HfO2 (Pca21), C on O's site next to C on O's site, charge 0, at a 4-fold site of O, C1 symmetry by HSE06 at r2SCAN's lattice → C–C bond length at the defect 1.371 Å